DFT results

| crystal | space group | theory | remark | maximum zone-center phonon frequency (no LO-TO splitting) [cm-1] |
|---|---|---|---|---|
| KNaTeO3·3H2O | P31c | DFT-r2SCAN | without LO-TO splitting | 3420 |
| Y(CO3)2 | I-42d, #122 | DFT-r2SCAN | has imaginary modes; without LO-TO splitting | 1414 |
| MgCuP | Pnma, #62 | DFT-r2SCAN | without LO-TO splitting | 338 |
| Mg2(PO4)Cl | Pna21, #33 | DFT-r2SCAN | without LO-TO splitting | 1121 |
| BaAu2VSe4 | I222, #23 | r²SCAN+rVV10 | without LO-TO splitting | 336 |
| Na2Y2B2TeO10 | P21/c, #14 | DFT-r2SCAN | without LO-TO splitting | 1377 |
| CuMgAuO4 | Imma, #74 | DFT-r2SCAN | without LO-TO splitting | 742 |
| La3BiO7 | Cmcm | DFT-r2SCAN | without LO-TO splitting | 680 |
| PbC4NH5S2 | P-1, #2 | DFT-r2SCAN | without LO-TO splitting | 3471 |
| MgNiW2O8 | P1, #1 | r²SCAN+U | without LO-TO splitting | 949 |
| In3VO7 | Cmcm, #63 | DFT-r2SCAN | has imaginary modes; without LO-TO splitting | 1025 |
| BaNb7O9 | P4/mmm, #123 | DFT-r2SCAN | without LO-TO splitting | 567 |
| Ag3CrF6 | R-3c | r²SCAN+U | without LO-TO splitting | 517 |
| Sr3V2O6 | P-1 | r²SCAN+U | without LO-TO splitting | 627 |
| Ba3InRuIrO9 | P63mc, #186 | DFT-r2SCAN | without LO-TO splitting | 775 |
| Ba2As2O5 | P21/c, #14 | DFT-r2SCAN | without LO-TO splitting | 748 |
| YAl | Cmcm, #63 | DFT-r2SCAN | without LO-TO splitting | 339 |
| Y4Te3S4 | C2/m, #12 | r²SCAN+rVV10 | without LO-TO splitting | 327 |
| Pr2Ti2O5S2 | I4/mmm, #139 | DFT-r2SCAN | without LO-TO splitting | 889 |
| Sr2Ag2NiO2Se2 | I4/mmm, #139 | DFT-r2SCAN | without LO-TO splitting | 444 |
| Rb2PdF6 | P63mc, #186 | DFT-r2SCAN | without LO-TO splitting | 622 |
| NaInCr2O8·2H2O | C2/m | DFT-r2SCAN | has imaginary modes; without LO-TO splitting | 3403 |
| HgBeS2 | I-42d, #122 | DFT-r2SCAN | without LO-TO splitting | 522 |
| Sr4AlRuO8 | Cmmm | DFT-r2SCAN | without LO-TO splitting | 795 |
| AgPtF5 | C2/c, #15 | DFT-r2SCAN | without LO-TO splitting | 582 |
| Ba4OSe3 | Pmm2, #25 | r²SCAN+rVV10 | has imaginary modes; without LO-TO splitting | 289 |
| PtSe2 | R-3m, #166 | r²SCAN+rVV10 | without LO-TO splitting | 230 |
| NaPb2LaS4 | I4/mmm, #139 | r²SCAN+rVV10 | without LO-TO splitting | 219 |
| CaW2O2(PO4)2 | Fddd, #70 | r²SCAN+U | has imaginary modes; without LO-TO splitting | 1131 |
| Nb3TeI7 | P3m1, #156 | r²SCAN+rVV10 | without LO-TO splitting | 273 |
| Pt2Te3 | R-3m | r²SCAN+rVV10 | without LO-TO splitting | 179 |
| CaAgCoF6 | Cc, #9 | r²SCAN+U | has imaginary modes; without LO-TO splitting | 487 |